DFT results

At the RPBE//rev-vdW-DF2 level, the reaction Mo(N(CH3)2)4* → Mo(N(CH3)2)3* + N(CH3)2* on Mo(110) precovered with 4.6 O per nm² (1.75 nm² cell) (remark: the barrier may be too high, as the path starts above the reactants' lowest state; the saddle has no imaginary mode on a rigid slab) shows an activation barrier from the adsorbed reactant of 0.45 eV, an energy of the transition state relative to the gas-phase reactant of 0.38 eV and an energy of the transition state less that on the clean surface, both relative to the gas of 0.90 eV.
At the r2SCAN+rVV10//rev-vdW-DF2 level, RuO4* → RuO3* + O* on Ru(10-15) (remark: the same calculation in rev-vdW-DF2 missed its lab check; it probably has a faster way to split) shows an activation barrier from the adsorbed reactant of 0.10 eV and an energy of the transition state relative to the gas-phase reactant of -7.26 eV.